{"formula": "wurtzite AlN", "sg": "P63mc", "case": "Mg on Al's site next to a vacancy of Al, charge -1, spin 3/2, about Cs symmetry, nucleus: Al with 4 N at 1.83 to 1.90 Å, 3.88 Å from the atom with the most spin, mean of 2 alike", "xc": "PBEsol on HSE06 geometries", "remark": "the isotropic part lacks core polarization", "isotropic hyperfine parameter a for ²⁷Al [MHz]": -6.21, "axial part b of the aluminum-27 hyperfine interaction (A∥ = A_iso + 2b) [MHz]": 0.34}